First-principles data

clean Ru(0001), H2O adsorbed on a full inhibitor layer of butylphosphonic acid (bound by BuPO3H2 → PC4H10O3* + ½ H2; 5.7 per nm²), 1.57 nm² cell by rev-vdW-DF2//r2SCAN+rVV10 (remark: r2SCAN+rVV10 missed its lab check on layers' densities and losses; includes a rearrangement of the surface) => molecular ΔE$_{ads}$ (negative for binding) -0.60 eV
a-Al$_{2}$O$_{3}$ with a surface OH coverage of 7.2 per nm², WCl5 adsorbed on a full inhibitor layer of acetic acid (bound by AcOH + OH* → C2H3O2* + H2O; 5.4 per nm²), less one molecule per cell,, 1.11 nm² cell by optB88-vdW//r2SCAN+rVV10 (remark: not checked against measurements; one patch of a glass that a learned potential made; the reference layer relaxed to a lower form; the slab has a lower form) => molecular ΔE$_{ads}$ (negative for binding) -1.70 eV
amorphous SiO2 with 4.1 OH per nm², HfCl4 adsorbed on a full inhibitor layer of trimethoxy(propyl)silane (bound by Si(nPr)(OMe)3 + H* → SiC5H13O2* + CH4O; 2.8 per nm²), less one molecule per cell,, 1.45 nm² cell by ωB97M-V//r2SCAN+rVV10 (remark: not checked against measurements; one patch of a glass that a learned potential made; the slab has a lower form) => molecular ΔE$_{ads}$ (negative for binding) -1.37 eV
bare TiN(100), bis(ethylcyclopentadienyl)ruthenium adsorbed on a full inhibitor layer of thiophene (bound by thiophene → C4H3S* + ½ H2; 3.9 per nm²), less one molecule per cell,, 1.78 nm² cell by r2SCAN+rVV10 (remark: not checked against measurements) => molecular ΔE$_{ads}$ (negative for binding) -1.20 eV
bare W(110), methoxo(methyl)bis(methylcyclopentadienyl)hafnium adsorbed on a full inhibitor layer of aniline (bound by aniline → C6H6N* + ½ H2; 2.0 per nm²), 1.48 nm² cell by optB88-vdW//r2SCAN+rVV10 (remark: not checked against measurements) => molecular ΔE$_{ads}$ (negative for binding) -1.19 eV
clean Cu(111), tetrakis(dimethylamido)hafnium adsorbed on a full inhibitor layer of ethanethiol (bound by EtSH → C2H5S* + ½ H2; 6.1 per nm²), less one molecule per cell,, 1.48 nm² cell by r2SCAN+rVV10 (remark: not checked against measurements) => molecular ΔE$_{ads}$ (negative for binding) -0.78 eV
a-HfO$_{2}$ with a surface OH coverage of 6.7 per nm², tetrakis(dimethylamido)hafnium adsorbed on a full inhibitor layer of butylamine (bound by BuNH2 + OH* → C4H10N* + H2O; 4.2 per nm²), 1.19 nm² cell by HSE06-D3(BJ)//r2SCAN+rVV10 (remark: not checked against measurements; one patch of a glass that a learned potential made) => molecular ΔE$_{ads}$ (negative for binding) -0.78 eV
bare Mo(110), bis(diethylamino)silane adsorbed on a full inhibitor layer of butanethiol (bound by BuSH → C4H9S* + ½ H2; 5.9 per nm²), 1.54 nm² cell by optB88-vdW//r2SCAN+rVV10 (remark: not checked against measurements) => molecular ΔE$_{ads}$ (negative for binding) -0.72 eV
amorphous Si$_{3}$N$_{4}$ film surface with NH$_{2}$ and NH site densities of 4.3 and 4.3 nm⁻², respectively, iodoethane adsorbed, 1.16 nm² cell by HSE06-D3(BJ)//r2SCAN+rVV10 (remark: not checked against measurements; one patch of a glass that a learned potential made; the slab has a lower form) => molecular ΔE$_{ads}$ (negative for binding) -0.71 eV